Computed values

Calculations on PtAu2O5 (platinum gold oxide) (No. 14) with DFT-r2SCAN yield a cell volume per atom of 12.5 A^3/atom.
With r²SCAN+rVV10, we obtain for GeSbAsSe5 (No. 2) a formation energy from the elements of -0.24 eV/atom.
With DFT-r2SCAN, we obtain for Nb6Mn6Ge4BSb (P-62m) an elastic shear modulus of 98 GPa and a Young's modulus of elasticity of 244 GPa.
Calculations on CuPtS2 (Pmmm) with r²SCAN+rVV10 yield a density ρ of 7.37 g/cc, a formation energy ΔE_cp relative to the most competing phases of 84 meV/atom, an E_coh per atom of 4.42 eV/atom and a DOS at the Fermi level of 0.33 per eV per atom.
With DFT-r2SCAN, we obtain for ThN (thorium nitride) (No. 194) a formation energy from the elements of -1.65 eV/atom. As measured, ThN (Fm-3m) has a formation enthalpy of -90.6 kcal/mol (298 K, derived using literature Th3N4 formation enthalpy and assumed heat capacity change, N2 equilibrium pressure).
Calculations on Sc3AsO6 (No. 143) with r²SCAN+rVV10 yield a density ρ of 3.90 g/cc, a formation energy ΔE_cp relative to the most competing phases of 53 meV/atom and an E_coh per atom of 6.49 eV/atom.
With r²SCAN+rVV10, we obtain for PtRh2Se5 (platinum rhodium selenide) (No. 166) a formation energy from the elements of -0.26 eV/atom.
With r²SCAN+rVV10, we obtain for BiPtAlSe4 (P21/m) a density ρ of 6.64 g/cc, a formation energy ΔE_cp relative to the most competing phases of 74 meV/atom and an E_coh per atom of 3.89 eV/atom.
With DFT-r2SCAN, we obtain for SiAs (No. 227) a net spin moment of 0.00 μB/atom.
With DFT-r2SCAN, we obtain for the (111) surface plane of Ca-Mg-Cu compound CaMgCu4 (No. 216) a γ_surf of 1.11 J m-2.
With DFT-r2SCAN, we obtain for the (321) surface of FrAu (Pm-3m) a γ_surf of 0.19 J m-2.
Calculations on MnGeO3 ilmenite (transition: Néel) with HSE06 fit to orders, Monte Carlo yield a T_N from exchange constants fitted to HSE06 energies of spin configurations of 98 K. In experiments on it, the Néel temperature is 94 K (ilmenite, Mössbauer).
Calculations on MgBeTe2 (magnesium beryllium telluride) (No. 122) (start: r²SCAN) with G0W0@r²SCAN yield a smallest direct quasiparticle gap from G0W0 on top of r2SCAN of 3.54 eV and a difference between the direct and fundamental band gaps (G0W0 from r2SCAN) of 0.00 eV.
With r²SCAN+U, we obtain for CoF2 (P-31m) a bulk modulus K of 107 GPa. In experiments on CoF2 (P42/mnm), the bulk modulus is 102 GPa.
Calculations on Ba8MgCr2TiRu4O24 (No. 123) with DFT-r2SCAN yield an energy gain of the lowest magnetic state found (collinear or noncollinear) over the trial's own order of 2.2 meV per magnetic atom, a stabilisation energy of non-collinear magnetic order at fixed crystal structure of 2.1 meV per magnetic atom, a relative spin angle θ for the closest neighbors that are not collinear of 151 deg, a noncollinear stabilization energy relative to the most stable collinear configuration of 2.2 meV per magnetic atom, a noncoplanar stabilization energy relative to the most stable coplanar or collinear spin configuration of 0.0 meV per magnetic atom and a stabilisation of the most favourable collinear or non-collinear magnetic structure with respect to FM of 197 meV per magnetic atom.
With DFT-r2SCAN, we obtain for CdCo3S4 (cadmium cobalt sulfide) (No. 215) a cell volume per atom of 19.8 A^3/atom.
Calculations on AlBO3 (No. 15) with AFQMC on cohesion (with the RPA's size correction) yield an AFQMC atomization energy per atom of 6.54 eV/atom and a relative correlation contribution to the cohesive energy of 29 %.
Calculations on the Cr-Pt compound Cr6Pt (No. 12) with DFT-r2SCAN yield a formation energy from the elements of -0.09 eV/atom.
Calculations on γ-AgI with a fit to the RPA's screening (on r²SCAN's bands) yield a screening wave vector of 1.18 Å⁻¹.
With DFT-r2SCAN, we obtain for BaSrAlNbO6 (No. 216) a formation energy from the elements of -3.25 eV/atom.
With PBEsol+DMFT at 600 K with a fixed double counting, paramagnetic, we obtain for the Mn-Pd-Ga compound Mn2PdGa8 (No. 123) (double counting: fixed, bands: pbesol, kelvin: 600) a paramagnetic DMFT band gap of 0.0 eV, an effective mass enhancement from dynamical mean-field theory of 1.52, a Sommerfeld coefficient γ per formula unit from DMFT of 23.4 mJ/(mol K²), a largest persistent on-site moment along one axis in the paramagnetic DMFT solution of 0.71 Bohr magnetons and a largest single-axis instantaneous local moment from dynamical mean-field theory of 2.10 Bohr magnetons.
Calculations on Gd2Ni2O5 (gadolinium nickel oxide) (No. 11) with DFT-r2SCAN yield a largest atomic magnetic moment of 6.86 Bohr magnetons, a saturation magnetic polarisation J_s of 0.00 T and a magnetic energy difference ΔE = E_other − E_FM (lowest-energy other order) of -12 meV per magnetic atom.
Calculations on YMoSe3 (P-1) with r²SCAN+rVV10 yield a cell volume per atom of 22.4 A^3/atom.
With DFT-r2SCAN, we obtain for the (100) surface plane of CuNi3O4 (copper nickel oxide) (No. 139) a WF of 4.07 eV.